Calculated properties

NaSr3Pd (space group I4mm) | DFT-PBEsol (remark: without LO-TO splitting) | highest phonon wavenumber at q = 0 (without LO–TO splitting): 149 cm^-1